Simulation summary

| crystal | space group | system | method | remark | strain perpendicular to the (0001) plane [%] |
|---|---|---|---|---|---|
| AlB2-type chromium diboride | P6/mmm, hexagonal | +3% biaxial strain in the (0001) plane | DFT (PBEsol) | doubtful | -4.086 |